First-principles data

Task: estimate the r2SCAN+rVV10 result for ordered W0.5Mo0.5Se2 (space group No. 164).
Answer: electron band mass 0.78 m0